DFT results

## MgZnSiGeO6 (R3, no. 146)
DFT (PBEsol) results
cell volume per atom: 9.4 Å³/atom

## AuPS4 (I-4, no. 82), (100) slab, slab thickness = 13.1 Å
DFT (PBE) results
specific surface energy: -0.27 J/m^2

## PbSn4Se5 (I4/mmm, no. 139), (100) slab, slab thickness = 6.3 Å
r2SCAN meta-GGA results
workfunction: 4.28 eV

## ordered W0.5Mo0.5S2 (R3m, no. 160), neutral W-on-Mo antisite, 24-atom host supercell, chemical potentials taken from the elemental phases
DFT (PBE) results
remark: doubtful: it includes the strain energy of another functional's geometry
E_form: 0.13 eV